First-principles data

Crystal, Symmetry, Case, Method, Result
Hf2InN, P63/mmc, (10-11) surface, DFT (r2SCAN), specific surface energy 1.6 J m-2
Al2PtNi(110), "Fm-3m, No. 225", sites: 1, "RPA, on RPBE's structures", adsorption energy ΔE_ads of H at the random-phase approximation (RPA) level -0.04 eV
Zr31CrO15N33, "P1, No. 1", -, DFT (r2SCAN), density 5.73 g/cm³; decomposition energy ΔE_d (compound minus competing phases) 31 meV per atom; atomisation energy per atom 7.06 eV atom⁻¹
Sn3Ir2Ge, "R-3m, No. 166", -, DFT (r2SCAN), magnetic moment 0.0 Bohr magnetons per atom
HfBeCu2Te4, "I-4, No. 82", ISPIN = 1, hybrid DFT (HSE06), ΔH_f -0.4 eV atom⁻¹
Pt5Mg2Ge, "Pbam, No. 55", -, DFT (r2SCAN), density 15.15 g/cm³; decomposition energy ΔE_d (compound minus competing phases) -77 meV per atom; atomisation energy per atom 5.20 eV atom⁻¹; density of states at the Fermi level 0.12 per eV per atom
LiK3Si4, "P213, No. 198", -, "the study of doping limits (r²SCAN+rVV10, against HSE06's band edges)", p-type doping limit above the VBM 1.06 eV; n-type dopability limit below the conduction-band minimum (CBM) 0.49 eV; lower of the n-type and p-type doping limits 0.49 eV
Al4ZnMgAs4Te2, "Pmc21, No. 26", -, DFT (r2SCAN), G-modulus 32 GPa; elastic modulus 81 GPa
Sn2Ra3Te6(0001), "R-3c, No. 167", -, DFT (r2SCAN), specific surface energy 0.2 J m-2
CoZn3O4, "Pmn21, No. 31", -, r²SCAN+U, volume 12 Å³/atom
NaHg2AlTe4, I-42m, -, r²SCAN+rVV10, ΔH_f -0.5 eV atom⁻¹
CoFe2B3(021), "P-1, No. 2", -, DFT (r2SCAN), work function φ 5.1 eV
SnGeO4, P21/c, (011) surface, DFT (r2SCAN), IP 7.9 eV
NiCoThH2(10-12), "P63/mmc, No. 194", -, RPBE, ΔE_ads of undissociated N2 at the RPBE level -0.42 eV
Ti3GaTl9O12(001), "Pm, No. 6", -, DFT (r2SCAN), specific surface energy 0.2 J m-2
PtPd2Ta, "I4/mmm, No. 139", -, DFT (r2SCAN), ΔH_f -0.6 eV atom⁻¹
AlGaTe3, "Cc, No. 9", -, r²SCAN+rVV10, density 5.04 g/cm³; decomposition energy ΔE_d (compound minus competing phases) 3 meV per atom; atomisation energy per atom 3.29 eV atom⁻¹
Ru4Ti3Hf, "Im-3m, No. 229", -, DFT (r2SCAN), volume 15 Å³/atom
GaNaSe2(102), "I-42d, No. 122", -, r²SCAN+rVV10, specific surface energy 0.5 J m-2
norbergite-type Fe3BO6(121), -, on: cation, r²SCAN+U, adsorption energy of NH3 at a cation site -1.48 eV
ε-SnAg3, -, -, r²SCAN+rVV10, magnetic moment 0.0 Bohr magnetons per atom
wurtzite MgS, -, -, DD-r²SCANH, theoretical E_gap 5.7 eV
Hf8Cu5Pb2, P4/mmm, -, DFT (r2SCAN), ΔH_f -0.1 eV atom⁻¹
Th2La3Si3C, "P63/mcm, No. 193", -, DFT (r2SCAN), magnetic moment 0.0 Bohr magnetons per atom